Calculated properties

## bare NiSi(010), in the setting Pnma, whose b is the shortest axis, surface Si atom (bonded to 4 Ni and Si, and to Al of the adsorbate; 0.2 Å above the adsorbate-free surface's top heavy atom) beside intact adsorbed AlMeCl2, coverage 0.89 per nm²
r²SCAN+rVV10 results
remark: the thin slab distorts; the surface is metastable, as it has a lower form; at best metastable, as a reacted form is lower
shortest bond length Si-Ni: 2.29 Å
longest bond length Si-Ni: 2.47 Å
bond length Si-Si: 2.50 Å
bond length Si-Al (to the adsorbate): 2.49 Å